First-principles data

formula	space group	system	theory	remark	computed band-gap energy [eV]	lab value
AgIn₅ intermetallic	I4/mcm	under 3 GPa	HSE06 hybrid DFT	-	0.00	-
ordered AlP₀.₈₇₅As₀.₁₂₅	Fmm2	fixed Ga₈P₇As cell	SCAN0	-	3.05	-
Mg₃TiRh₄ intermetallic	P4/mmm	+1.2% strain applied along the [001] axis	PBEsol+DMFT	-	0.00	-
calcium nitride (Ca₃N₂)	P3̄m1	-	r²SCAN+D3(BJ)-ATM	-	2.24	Ca3N2 (α, anti-bixbyite, Ia-3): band gap = 1.55 eV
titanium vanadium boride (Ti₃VB₄)	Cm	-0.75% strain applied along the [100] axis	GGA-PBEsol	-	0.00	-
CsRb3P2F10	Pmm2	-	HSE06 hybrid DFT	-	5.70	-
cobalt nickel vanadium antimonide (CoNiV₂Sb₄)	P312	-	GGA-PBEsol	doubtful: it relaxed to a cell whose proportions differ from the given one's by over 8%	0.00	-
lanthanum lutetium gold oxide (LaLuAu₂O₆)	R32	fixed LaLuCu₂O₆ cell	r2SCAN meta-GGA	-	0.00	-